First-principles data

Formula, Symmetry, Case, Functional, Remark, Result
AgMo6Se6, No. 12, -, r2SCAN+rVV10, -, exfoliation energy 22.1 meV/Å²; exfoliation energy 66 meV/atom; layer states at Fermi level 0.35 per eV per atom; layer work function 5.54 eV; layer thickness between outermost nuclei 5.95 Å
1T-PdTe2, -, "neutral tellurium vacancy, Te-rich", r2SCAN+rVV10, -, unrelaxed formation energy 1.62 eV; change of net moment 0.0 μB
B6Ca2O11, No. 14, oxygen interstitial, r2SCAN with HSE06 band edges, further charges may be stable, zero phonon line (electron capture at charge -1) 3.93 eV; relaxation energy (electron capture at charge -1) 1.96 eV; mean phonon energy (electron capture at charge -1) 90 meV; classical barrier to nonradiative capture (electron capture at charge -1) 0.49 eV; emission peak if radiative (electron capture at charge -1) 1.97 eV; emission width at 300 K (electron capture at charge -1) 1.02 eV
Ga2S2Te, No. 109, sulfur-site nitrogen, r2SCAN+rVV10 with HSE06 band edges, further charges may be stable, zero phonon line (electron capture at charge 0) 2.18 eV; relaxation energy (electron capture at charge 0) 0.53 eV; mean phonon energy (electron capture at charge 0) 35 meV; lower bound on the Huang Rhys factor (electron capture at charge 0) 15.2; classical barrier to nonradiative capture (electron capture at charge 0) 1.27 eV; emission peak if radiative (electron capture at charge 0) 1.64 eV